{"formula": "BaInPdSn2", "case": "(100) thin film, ≈10-Å-thick layer, indices in the ordered crystal's lattice basis", "xc": "optPBE-vdW", "E_vac − EF [eV]": 3.77}
{"formula": "MgPd2Sb", "sg": "Fm-3m", "case": "(110) surface, 9.1 Å film", "xc": "r2SCAN", "E_vac − EF [eV]": 4.28}